First-principles data

According to rev-vdW-DF2, Bi4SeSTe4 (Pm, no. 6) has a hole effective mass (harmonic mean over directions) of 0.188 m₀.

At the DFT (r2SCAN) level, CaBeSbH (P3m1) shows a hole effective mass (harmonic mean over directions) of 0.324 m₀, a G_Hill of 42.69 GPa, a Hill Young's modulus EH of 102.0 GPa, a stiffness matrix element C11 of 134.6 GPa and a stiffness matrix element C12 of 31.45 GPa.

At the DFT (PBEsol) level, HfO2 (Pbca, no. 61) shows a hole effective mass (harmonic mean over directions) of 1.674 m₀.

According to r2SCAN+SOC, Be4NaAs3 (P4/mmm, no. 123) has a hole effective mass (harmonic mean over directions) of 0.283 m₀.

According to r2SCAN+D3(BJ), Al2Mg2Se5 (P-3m1, no. 164) (+3% [1-100]/[0001] shear strain) has a hole effective mass (harmonic mean over directions) of 0.758 m₀, an E_strain of 0.733 meV atom⁻¹ and a shearing stress (τ) of 0.301 GPa.

According to WC, FeRuP4 (P2/m, no. 10) ((001)-plane biaxial strain: -1%) (remark: doubtful: the gap is so narrow that the bands may be inverted) has a hole effective mass (harmonic mean over directions) of 0.355 m₀.

According to TASK, BiInK2I6 (R3, no. 146) has a hole effective mass (harmonic mean over directions) of 0.290 m₀.

At the TASK level, SnCaBr4 (C2/m, no. 12) shows a hole effective mass (harmonic mean over directions) of 0.848 m₀.

At the DFT (r2SCAN) level, CrMgF5 (C2/c, no. 15) (in the unit cell of MnCrF5) shows a hole effective mass (harmonic mean over directions) of 4.794 m₀ and a maximum site-projected spin moment of 2.855 μ_B.

At the DFT (r2SCAN) level, Ba5BiAsO2 (Cm) (on the lattice of Ba5BiSbO2) (remark: doubtful) shows a hole effective mass (harmonic mean over directions) of 1.586 m₀.

At the DFT (PBEsol) level, PbBa3S4 (P4/mmm, no. 123) shows a hole effective mass (harmonic mean over directions) of 0.306 m₀.

According to DFT (PBEsol), Sr6AsP2At3 (C2/c, no. 15) has a hole effective mass (harmonic mean over directions) of 0.519 m₀ and an energy relative to the C2/m ordering with 67% unlike pairs of 0.002 meV atom⁻¹.

According to DFT (PBEsol), okayamalite (Ca2B2SiO7) (remark: doubtful) has a hole effective mass (harmonic mean over directions) of 4.430 m₀.

At the TASK level, CdPb5SeTe5 (P3m1, no. 156) (in the unit cell of Pb5ZnSeTe5) shows a hole effective mass (harmonic mean over directions) of 0.288 m₀.

According to DFT (r2SCAN), HgCd3SeS3 (Ima2, no. 46) has a hole effective mass (harmonic mean over directions) of 0.231 m₀ and an E − E(Amm2 ordering) of 3.309 meV atom⁻¹.

At the rVV10 level, C4Cl4S3 (P-1, no. 2) shows a hole effective mass (harmonic mean over directions) of 3.366 m₀.